## gas-phase dissociative electron attachment e⁻ + MoCpCl(CO) → MoCpCl⁻ + CO
PBE0-D3(BJ)//ωB97X-D3(BJ) results
remark: not checked against measurements
reaction threshold energy from thermochemistry at 0 K: 0.82 eV

## dissociative electron capture by gaseous CF3SF5 to give SF4CF3 + F⁻, parent molecule: trifluoromethylsulfur pentafluoride
ωB97M-V//ωB97X-D3(BJ) results
remark: not checked against measurements
reaction threshold energy from thermochemistry at 0 K: 1.01 eV